Computed values

## IrNi<sub>3</sub>B<sub>2</sub>(001) surface (C2/m, #12), film thickness 12.0 Å
PBEsol results
E<sub>surf</sub>: 2.43 J/m^2